First-principles data

compound & symmetry & system & method & remark & result & lab value \\
\hline
Ta3Ga2 & P4/mbm & (100) surface, 3.4 Å film & PET-OMAD-S (machine-learned potential) & - & surface energy 2.74 J/m² & - \\
Cu1 Rh2 Se4 & I4_1/amd & neutral Rh-site vacancy (V_Rh), periodic cell with 28 atoms & DFT (PBEsol) & - & mean outward shift of the defect site's first shell of neighbours -0.042 Å; largest shift of a host atom 0.210 Å & - \\
Mo1 Se4 Ta1 & P-6m2 & neutral antisite Mo on the Ta sublattice (Mo_Ta), periodic cell with 24 atoms & PBE+D3(BJ) & - & mean outward shift of the defect site's first shell of neighbours -0.030 Å; largest shift of a host atom 0.040 Å & - \\
S3 Sb4 Te3 & Cm & - & MACE-MPA-0+D3(BJ) (machine-learned potential) & - & volume 27.6 Å³ per atom & - \\
B20 NiSi & - & - & SevenNet-0 (machine-learned potential) & - & formation energy -0.45 eV per atom & NiSi (Pnma): formation enthalpy -85.3 kJ/mol (298 K) \\
Ge3 Si5 & R3m & P replacing Si (P_Si) (site 2 of 5), on 1 of 20 sublattice sites & DFT (PBEsol) & - & substitution energy 0.32 eV & - \\
layered Li2MnO3 & C2/m & F substituting for O (site 2 of 2), 1 in 18 & r2SCAN meta-GGA & - & net spin moment of the cell 1 μB; largest spin moment on one atom 3.163 μB & - \\
Li1 Mg2 Pt1 (110) & Fm-3m & t_film = 6.8 Å & DFT (PBEsol) & - & mean distance to the nearest neighbour 2.689 Å; distance between the film's outermost nuclei 4.698 Å; shortest distance between two atoms 2.622 Å & - \\
Sb1 Sc1 Se1 Te2 & R3m & 2D sheet, 1-layer & HSEsol & doubtful & electron affinity 3.23 eV & - \\
HfZrS3Te & Cm & sheet, 2 layers & r2SCAN+D3(BJ) & doubtful & electron affinity 5.09 eV & - \\
O4 Ti1 Zr1 (100) & Pmn2_1 & t_film = 7.8 Å & DFT (PBE) & doubtful: it includes the strain energy of another functional's geometry & surface energy 0.41 J/m² & - \\
rutile VO2 & - & - & DFT (PBE) & - & density of states within about 0.2 eV of the Fermi level 0.467 states/eV per atom; spin polarisation near the Fermi level 95.82 %; largest spin moment on one atom 1.017 μB & - \\